First-principles data

As1 Ge1 La2 Pt2 (P-6m2) was studied in r2SCAN, where its volume-normalized absorption cross section of a small nanosphere in water (400–700 nm) equals 17 μm²/μm³ and its volume-normalized absorption cross section of a small nanosphere in water (700–1350 nm) equals 7.2 μm²/μm³.

Co2 In1 Ta2 (P4/mbm) was studied in r2SCAN, where its volume-normalized absorption cross section of a small nanosphere in water (400–700 nm) equals 9.3 μm²/μm³ and its volume-normalized absorption cross section of a small nanosphere in water (700–1350 nm) equals 3.5 μm²/μm³.

Ga3 Pt4 Sr2 Y1 (P-4m2) was studied in r2SCAN, where its volume-normalized absorption cross section of a small nanosphere in water (400–700 nm) equals 23 μm²/μm³ and its volume-normalized absorption cross section of a small nanosphere in water (700–1350 nm) equals 7.2 μm²/μm³.

Within r2SCAN, Ga3 Pd2 Sc2 (C2/m) is found to have a volume-normalized absorption cross section of a small nanosphere in water (400–700 nm) of 21 μm²/μm³ and a volume-normalized absorption cross section of a small nanosphere in water (700–1350 nm) of 5.1 μm²/μm³.

Cu6 Ge2 Pd1 (Immm) was studied in r2SCAN, where its volume-normalized absorption cross section of a small nanosphere in water (400–700 nm) equals 20 μm²/μm³ and its volume-normalized absorption cross section of a small nanosphere in water (700–1350 nm) equals 3.4 μm²/μm³.

Ge2 Ni9 V1 (P4/mmm) was studied in r2SCAN, where its volume-normalized absorption cross section of a small nanosphere in water (400–700 nm) equals 13 μm²/μm³ and its volume-normalized absorption cross section of a small nanosphere in water (700–1350 nm) equals 2.4 μm²/μm³.

Within r2SCAN, Ba1 Cu1 F6 (R-3m) is found to have a volume-normalized absorption cross section of a small nanosphere in water (400–700 nm) of 11 μm²/μm³ and a volume-normalized absorption cross section of a small nanosphere in water (700–1350 nm) of 3.4 μm²/μm³.

Within r2SCAN, Bi1 C1 In1 Y4 (Cmcm) is found to have a volume-normalized absorption cross section of a small nanosphere in water (400–700 nm) of 16 μm²/μm³ and a volume-normalized absorption cross section of a small nanosphere in water (700–1350 nm) of 5.5 μm²/μm³.

Ag4OF2 (I4/mmm) was studied in r2SCAN, where its volume-normalized absorption cross section of a small nanosphere in water (400–700 nm) equals 8.8 μm²/μm³ and its volume-normalized absorption cross section of a small nanosphere in water (700–1350 nm) equals 0.24 μm²/μm³.

Au6 Cu2 Pt1 (C2/m) was studied in r2SCAN, where its volume-normalized absorption cross section of a small nanosphere in water (400–700 nm) equals 24 μm²/μm³ and its volume-normalized absorption cross section of a small nanosphere in water (700–1350 nm) equals 4.3 μm²/μm³.

Within r2SCAN, Au11 Ga1 Y1 (C2/m) is found to have a volume-normalized absorption cross section of a small nanosphere in water (400–700 nm) of 23 μm²/μm³ and a volume-normalized absorption cross section of a small nanosphere in water (700–1350 nm) of 3.5 μm²/μm³.

Within r2SCAN, Ba1 Ca3 Ni1 (Pm-3m) is found to have a volume-normalized absorption cross section of a small nanosphere in water (400–700 nm) of 37 μm²/μm³ and a volume-normalized absorption cross section of a small nanosphere in water (700–1350 nm) of 8.1 μm²/μm³.